Calculated properties

| compound | case | functional | centre-to-ligand As–C distance [Å] | distance between As and O [Å] | θ_C-As-C [deg] | smallest C–As–O valence angle [deg] | maximum bond angle θ(C-As-O) [deg] |
|---|---|---|---|---|---|---|---|
| gaseous AsMe2(OSiMe3) | name: dimethyl(trimethylsiloxy)arsine | ωB97X-D3(BJ) | 1.946 | 1.795 | 97 | 96 | 97 |